4H-carborundum (P6_3mc, #186), Fe replacing C (FeC), substitutional site 2a, coordination number 4 with Si ligands, mean bond length at the site 1.89 Å / HSE06 / shortest Fe–C bond length, q = +3 2.05 angstrom / displacement of Fe from the lattice site in charge state +3 1.48 angstrom / shortest Fe–Si bond length, q = +2 2.16 angstrom / displacement of Fe from the lattice site in charge state +2 1.01 angstrom / shortest Fe–Si bond length, q = +1 2.09 angstrom / displacement of Fe from the lattice site in charge state +1 1.11 angstrom